DFT results

[transition-state theory on ωB97M-V//r2SCAN+rVV10] a-SiO2 slab with 4.1 surface OH per nm², tetrakis(dimethylamido)hafnium adsorbed on a full inhibitor layer of bis(dimethylamino)dimethylsilane (bound by SiMe2(NMe2)2 + H* → SiC4H12N* + C2H7N; 2.1 per nm²), less one molecule per cell,, 1.45 nm² cell (remark: not checked against measurements; one patch of a glass that a learned potential made; the reference layer relaxed to a lower form; the slab has a lower form; with estimated vibrations): Arrhenius parameter Ea of molecular desorption at 250 °C = 0.77 eV, log10 of the molecular desorption rate constant in s⁻¹ at 150 °C = 9.9, log10 of the molecular desorption rate constant in s⁻¹ at 250 °C = 11.7, log10 of the molecular desorption rate constant in s⁻¹ at 350 °C = 12.9
[transition-state theory on optB88-vdW//r2SCAN+rVV10] a-Si3N4 with 4.3 NH2/nm² and 4.3 NH/nm², p-toluidine adsorbed, 1.16 nm² cell (remark: not checked against measurements; one patch of a glass that a learned potential made; the slab has a lower form): Arrhenius parameter Ea of molecular desorption at 250 °C = 0.87 eV, log10 of the molecular desorption rate constant in s⁻¹ at 150 °C = 7.6, log10 of the molecular desorption rate constant in s⁻¹ at 250 °C = 9.6, log10 of the molecular desorption rate constant in s⁻¹ at 350 °C = 10.9, log10 of the molecular desorption rate constant in s⁻¹ at 450 °C = 11.8
[transition-state theory on optB88-vdW//r2SCAN+rVV10] clean W(110) surface, tetrakis(dimethylamido)hafnium adsorbed on a full inhibitor layer of diethyl sulfide (bound by Et2S → C2H5S* + C2H5*; 2.7 per nm²), less one molecule per cell,, 1.48 nm² cell (remark: not checked against measurements; with estimated vibrations): Arrhenius parameter Ea of molecular desorption at 250 °C = 1.00 eV, log10 of the molecular desorption rate constant in s⁻¹ at 150 °C = 7.2, log10 of the molecular desorption rate constant in s⁻¹ at 250 °C = 9.5, log10 of the molecular desorption rate constant in s⁻¹ at 350 °C = 11.0
[transition-state theory on ωB97M-V//r2SCAN+rVV10] a-Al2O3 slab with 7.2 surface OH per nm², WF6 adsorbed on a full inhibitor layer of acetic acid (bound by AcOH + OH* → C2H3O2* + H2O; 5.4 per nm²), less one molecule per cell,, 1.11 nm² cell (remark: not checked against measurements; one patch of a glass that a learned potential made; the reference layer relaxed to a lower form; the slab has a lower form; with estimated vibrations): Arrhenius parameter Ea of molecular desorption at 400 °C = 0.42 eV, log10 of the molecular desorption rate constant in s⁻¹ at 250 °C = 11.4, log10 of the molecular desorption rate constant in s⁻¹ at 400 °C = 12.4, log10 of the molecular desorption rate constant in s⁻¹ at 550 °C = 12.9